Simulation summary

A 2D form of monoclinic Pt3S3Se7V2 [#8] (2-layer stack) was studied in GGA-PBEsol, where its highest spin moment of any atom equals 1.088 Bohr magnetons. a (010)-oriented monoclinic Fe-Pt-Pd compound Fe2Pt2Pd5 surface [#12] (thickness t = 3.8 Å) was studied in GGA-PBEsol (remark: doubtful: the result may have an error that comes from the set-up or the analysis), where its highest spin moment of any atom equals 3.286 Bohr magnetons. Within MS-B86bl, CaTi2O4-type magnesium chromite (remark: not the ground state) is found to have a highest spin moment of any atom of 2.853 Bohr magnetons. Experiment gives MgCr2O4 (phase not stated) an ordered moment of 2.63 μB (for Cr, 4.2 K). Within HISS, MnSe2O5 [C2/c] is found to have a highest spin moment of any atom of 4.483 Bohr magnetons. monoclinic Ba4LaRu3O12 (barium lanthanum ruthenium oxide) [#12] was studied in HSE03, where its highest spin moment of any atom equals 1.640 Bohr magnetons. A (11-20)-oriented surface of trigonal TlMnVCl6 (thallium manganese vanadium chloride) [#149] (thickness t = 9.5 Å) was studied in r²SCAN, where its highest spin moment of any atom equals 4.546 Bohr magnetons. The (0001) surface of CmCl3 [P63/m] (6.2 Å film) was studied in GGA-PBEsol, where its highest spin moment of any atom equals 6.727 Bohr magnetons. Within HSE06+D3(BJ), a neutral missing sulfur atom (site 2 of 8) in trigonal VW2TaS8 (vanadium tungsten tantalum sulfide) [#156] (supercell size: 36 atoms) is found to have a highest spin moment of any atom of 0.344 Bohr magnetons. Manganese incorporated on the iron sublattice (site 2 of 2) in rhombohedral Fe2TlSnO6 (iron thallium tin oxide) [#146] (1/8 substitution) was studied in r²SCAN, where its highest spin moment of any atom equals 4.181 Bohr magnetons. Within r²SCAN, a neutral O vacancy (3-fold site) in ScHf2NbO8 [I-4] (24-atom cell) (remark: doubtful) is found to have a highest spin moment of any atom of 0.529 Bohr magnetons. WV2IrO8 [Imm2] was studied in HISS, where its highest spin moment of any atom equals 1.503 Bohr magnetons. A 2D form of monoclinic Pt4S3Se7V [#8] (2-layer stack) was studied in r²SCAN, where its highest spin moment of any atom equals 1.377 Bohr magnetons. Within rVV10, a 2D form of rhombohedral Mn3PtS8 (manganese platinum sulfide) [#166] (thickness 1 layer) is found to have a highest spin moment of any atom of 2.884 Bohr magnetons. Within HSE, a neutral missing oxygen atom (site 1 of 3) in monoclinic BeV2O6 (beryllium vanadium oxide) [#5] (supercell size: 36 atoms) (remark: doubtful: differences from other cells or methods may come from unequal k-meshes, smearings or other settings) is found to have a highest spin moment of any atom of 0.774 Bohr magnetons. Within HSE, a (001)-oriented surface of monoclinic TiTaO4 (titanium tantalum oxide) [#13] (thickness t = 10.0 Å) is found to have a highest spin moment of any atom of 0.782 Bohr magnetons. Within HSE, a (110) surface slab of W-Ir-Rh compound W2IrRh (approximately 8 Å thick, with Co on the outermost Rh sites) (remark: doubtful) is found to have a highest spin moment of any atom of 1.802 Bohr magnetons. Cobalt incorporated on the vanadium sublattice (next to 6 N) in trigonal C3N3V2Zr4 [#156] (1/6 substitution) was studied in HSE, where its highest spin moment of any atom equals 2.179 Bohr magnetons. A neutral missing copper atom in a sheet of Cu2CrS4 (copper chromium sulfide) (supercell size: 28 atoms) was studied in vdW-DF2, where its highest spin moment of any atom equals 0.115 Bohr magnetons. Within GGA-PBEsol, a (100)-oriented surface of orthorhombic TiVO4 (titanium vanadium oxide) [#51] (thickness t = 5.7 Å) (remark: doubtful: the result may have an error that comes from the set-up or the analysis) is found to have a highest spin moment of any atom of 0.711 Bohr magnetons. Within r²SCAN, the (100) surface of GdOCl [P4/nmm] (5.8 Å film) is found to have a highest spin moment of any atom of 6.925 Bohr magnetons. tetragonal Ta2VO6 (tantalum vanadium oxide) [#136] was studied in r²SCAN (remark: not the ground state), where its highest spin moment of any atom equals 2.216 Bohr magnetons. Within r²SCAN, Al substituting for In in UIn3 [Pm-3m] (1 in 24) (remark: doubtful: the result may have an error that comes from the set-up or the analysis) is found to have a highest spin moment of any atom of 2.504 Bohr magnetons. Thallium incorporated on the mercury sublattice in monoclinic Mg2HgSe3 (magnesium mercury selenide) [#9] (1/6 substitution) was studied in Hartree-Fock, where its highest spin moment of any atom equals 0.277 Bohr magnetons. monoclinic Br4Cl2IrK2 [#12] was studied in HSE, where its highest spin moment of any atom equals 0.669 Bohr magnetons. a (110)-oriented tetragonal Hf-Mn-Pd compound Hf3Mn2Pd surface [#123] (thickness t = 9.0 Å) was studied in HSE (remark: doubtful: the cells may differ in a second way, such as a distortion that only some of them made, so their differences needn't come from the stated change), where its highest spin moment of any atom equals 3.887 Bohr magnetons. A (10-10)-oriented surface of rhombohedral MoBiF6 (molybdenum bismuth fluoride) [#148] (thickness t = 4.9 Å) was studied in HISS, where its highest spin moment of any atom equals 2.001 Bohr magnetons. rhombohedral C2CdNiO6 [#148] was studied in GGA-PBEsol, where its highest spin moment of any atom equals 1.595 Bohr magnetons. cubic LiSr4Fe3O12 (lithium strontium iron oxide) [#229] was studied in HSE, where its highest spin moment of any atom equals 2.908 Bohr magnetons. A neutral missing germanium atom (site 2 of 2) in monoclinic Ge4HfO8Sn [#10] (supercell size: 42 atoms) was studied in HSE (remark: doubtful: the result may have an error that comes from the set-up or the analysis), where its highest spin moment of any atom equals 0.147 Bohr magnetons. rhombohedral Cs2Cu3HfF12 (cesium copper hafnium fluoride) [#166] was studied in r²SCAN (remark: not the ground state), where its highest spin moment of any atom equals 0.797 Bohr magnetons. A (001)-oriented surface of orthorhombic vanadium(III) oxyfluoride (VOF) [#62] (thickness t = 10.3 Å) was studied in r²SCAN, where its highest spin moment of any atom equals 1.711 Bohr magnetons. monoclinic Ca5VO6 (calcium vanadium oxide) [#12] was studied in r²SCAN+D3(BJ) (remark: not the ground state), where its highest spin moment of any atom equals 2.408 Bohr magnetons.